First-principles data

rhombohedral Hg<sub>3</sub>PbSe<sub>2</sub>Te<sub>2</sub> (R3m)
functional: PET-OMat-S (machine-learned potential)
min. optical phonon freq. at Γ (imag. as negative): -68.55 cm^-1

Fe6GaSn (P-6m2), spins ferromagnetic
functional: LDA
remark: doubtful: it includes the strain energy of another functional's geometry
formation energy per atom: -0.02 eV/atom